Q: What does r²SCAN+U give for GaMn2LiO6 in P31c?
A: The highest magnetic moment on any atom is 2.64 Bohr magnetons, the volume magnetization μ0M is 0.75 T and the energy gain of the FM state over the most stable alternative spin configuration is 1.1 meV per magnetic atom.

Q: What does r²SCAN give for CeRu5Al4 in C2/m (no spin)?
A: The heat of formation is -0.61 eV/atom.

Q: What does r²SCAN give for Sm2Mg3In in R-3m?
A: The V/N is 25.8 Å³ per atom.

Q: What does r²SCAN+D3 give for SiH4 in P21/c?
A: The heat of formation is 0.00 eV/atom.

Q: What does r²SCAN+D4 give for P4S13 in P1?
A: The ρ_calc is 1.77 g cm⁻³ and the E_hull (compound itself excluded from the hull) is 103 meV/atom.

Q: What does HSE06 give for BaHgSiTe4 in I222?
A: The computed minimum direct band gap is 1.12 eV.

Q: What does r²SCAN+rVV10 give for Sn2SeBr2 in R-3m?
A: The V/N is 30.9 Å³ per atom.

Q: What does r²SCAN give for GaMgLiH6 in P4_2nm?
A: The V/N is 9.0 Å³ per atom.